DFT results

1. reaction Al(CH3CH(CH2)CH3)3* → Al(CH3CH(CH2)CH3)2* + CH3CH(CH2)CH3* on Al/Ni-terminated NiAl(110) precovered with 1.2 iPr-amd per nm², 1.64 nm² cell, iPr-amd: N,N'-diisopropylacetamidinate: rev-vdW-DF2 (remark: this method missed its lab check on clean surfaces' barriers; it may split as it lands; getting through the layer probably has a higher barrier) Ea from the adsorbed reactant 0.31 eV
2. elementary step CHCC* → CH* + C2* over Al/Cu-terminated η2-CuAl(001) with lattice axes ordered b < c < a: r2SCAN+rVV10//rev-vdW-DF2 (remark: the same calculation in rev-vdW-DF2 missed its lab check; the surface itself rearranges; a much lower path may exist) Ea from the adsorbed reactant 1.98 eV
3. cleavage of AlH(CH3)I* into AlH(CH3)* and I* on the Al/Cu-terminated (101) surface of θ-phase CuAl2: RPBE//rev-vdW-DF2 (remark: the saddle has no imaginary mode on a rigid slab) Ea from the adsorbed reactant 0.06 eV, transition-state energy referenced to the vapour-phase reactant -0.84 eV
4. reaction Ir(cyclo[CCH2CH2CHCHCH2CH2CH])(MeCp)* → Ir(MeCp)* + cyclo[CCH2CH2CHCHCH2CH2CH]* on Ir(111) precovered with 5.0 O per nm², 1.61 nm² cell: r2SCAN+rVV10//rev-vdW-DF2 (remark: the same calculation in rev-vdW-DF2 missed its lab check on clean surfaces' barriers; an adsorbate's ring lies on the surface, and has nearly left its metal; only an estimate, as no saddle converged) Ea from the adsorbed reactant 2.10 eV
5. (CH3)3CNH2* → CH3C(CH2)(CH3)NH2* + H* on Ru(0001) already carrying 2.9 × 10¹⁴ CH2CHCH2/cm², 1.02 nm² cell: RPBE//rev-vdW-DF2 (remark: the reactant is unbound in this method, so this means little) Ea from the adsorbed reactant 1.08 eV
6. the reaction CH3OH* → CH2OH* + H* on Rh(111) precovered with 1.3 acac per nm², 1.57 nm² cell, acac: acetylacetonate: r2SCAN+rVV10//rev-vdW-DF2 (remark: the same calculation in rev-vdW-DF2 missed its lab check on clean surfaces' barriers; the slab's lower magnetic state isn't used) Ea from the adsorbed reactant 0.60 eV, Ea of the reverse step, with the products adsorbed apart as the reference 0.65 eV
7. reaction Hf(N(CH3)2)Cp(NH)* → Hf(N(CH3)2)(Cp)* + NH* on Hf/N-terminated HfN(100): optB88-vdW//rev-vdW-DF2 (remark: the same calculation in rev-vdW-DF2 missed its lab check) Ea from the adsorbed reactant 2.04 eV
8. elementary step Al(CH3)3F* + * → Al(CH3)3* + F* on Pt(111): rev-vdW-DF2 (remark: this method missed its lab check; a bond is so stretched that an adsorbate may be little more than its pieces; the top lies below the separated reactants or products) Ea from the adsorbed reactant 1.63 eV
9. the reaction Ru(CO)4* → Ru(CO)3* + CO* on Al-terminated RuAl(100) precovered with 1.9 CH3CH(CH2)CH3 per nm², 1.07 nm² cell: rev-vdW-DF2 (remark: this method missed its lab check on clean surfaces' barriers; an adsorbed state may be short-lived; it may split as it lands; the top lies below the separated reactants or products) Ea from the adsorbed reactant -0.03 eV
10. reaction cyclo[CH(Si)CHCHCHCH]* → (Cp)* + Si* on Co/Si-terminated CoSi2(110): optB88-vdW//rev-vdW-DF2 (remark: the same calculation in rev-vdW-DF2 missed its lab check) Ea from the adsorbed reactant 0.63 eV
11. PF(a) → F(a) + P(a) dissociation step on the Si-terminated Mo5Si3(110) facet: rev-vdW-DF2 (remark: this method missed its lab check) Ea from the adsorbed reactant 0.18 eV
12. the reaction N2* → 2 N* on Si-terminated tetragonal WSi2(112) precovered with 14.5 Si per nm², 1.24 nm² cell: r2SCAN+rVV10//rev-vdW-DF2 (remark: the same calculation in rev-vdW-DF2 missed its lab check on clean surfaces' barriers; the surface itself rearranges; the layer rearranges into a lower form than its reference; an adsorbed state may be short-lived; the barrier may be far too high, as the path may not begin at the reactant's lowest pose; the search may have missed a lower arrangement of the layer) Ea from the adsorbed reactant 0.80 eV